{"compound": "LiCa2Tl", "space_group": "#225", "method": "PBEsol", "density of states within about 0.2 eV of the Fermi level [states/eV per atom]": 0.495, "mean Fermi velocity [10⁵ m/s]": 3.450, "shear modulus (Hill average) [GPa]": 21.38, "Young's modulus (Hill average) [GPa]": 51.69, "elastic constant C11 [GPa]": 46.13, "elastic constant C12 [GPa]": 21.35}
{"compound": "TiNbAlC", "space_group": "P-3m1", "method": "PET-OMAD-S (machine-learned potential)", "volume [Å³ per atom]": 14}
{"compound": "GeSi2O6", "space_group": "#5", "system": "-1.5% uniaxial strain along [001]", "method": "rigid-ion Morse (force field)", "volume [Å³ per atom]": 14}
{"compound": "Ge2CO2", "space_group": "#119", "system": "-0.8% biaxial strain in the (001) plane", "method": "PBE+D3(BJ)", "remark": "without LO-TO splitting", "highest zone-center phonon [cm⁻¹]": 787}